Computed values

Calculations on CuPtRhS4 (Imma, #74) (T = 300 K) with r²SCAN yield a lattice thermal conductivity along the a axis of 17 W m⁻¹ K⁻¹, a lattice thermal conductivity along the b axis of 22 W m⁻¹ K⁻¹ and a lattice thermal conductivity along [001] of 17 W m⁻¹ K⁻¹.
Calculations on shandite-type Rh3Tl2S2 with r²SCAN yield an a-axis resistivity at 300 K of 100 μΩ·cm and a ρc(300 K) of 75 μΩ·cm.